Compound; Symmetry; System; Method; Calculated VBM–CBM gap [eV]
tetragonal Ba4PbTe5; I4/mmm; -; TASK; 2.34
VCr2Mn; F-43m; (110) surface, 4.0 Å film; PBEsol+DMFT; 0.00
trigonal Y9Al3SO2; P-3m1; -; AM05; 0.00
hexagonal SrHOI(11-20) surface; P6_3mc; 8.4 Å thin film; r2SCAN+D4; 4.42
cubic PtZnIn(110) surface; F-43m; 10.9 Å thin film; TM; 0.00
cubic LaNiBi(110) surface; F-43m; 9.4 Å thin film; HSEsol; 0.67
LaNiSiN; P4/nmm; (100) surface, 3.8 Å film; optB86b-vdW; 0.00
hexagonal MgCuAs(10-10) surface; P6_3mc; 14.2 Å thin film; HSEsol; 0.00
monoclinic Ca2SOCl2; C2; -; r2SCAN0; 4.50
BaSnBi2; -; (001) film, about 9 Å thick (on the ordered crystal's own axes); HSE06; 0.00
tetragonal VRh8(110) surface; I4/mmm; 11.3 Å thin film; HSEsol; 0.00
rhombohedral ordered BaS0.25Se0.75(11-20) surface; R-3m; 9.2 Å thin film; PBEsol; 1.90
tetragonal NbMoN(110) surface; P4/nmm; 8.7 Å thin film; HSE06; 0.00
tetragonal Nb2Au(100) surface; P4/nmm; 5.0 Å thin film; PBEsol; 0.00
orthorhombic lithium sulphide (Li2S); Pnma; (010) facet, 3.8 Å thin film; rVV10; 2.44
monoclinic Mg2Cd4Se5Te; Cm; -; HSE06; 1.82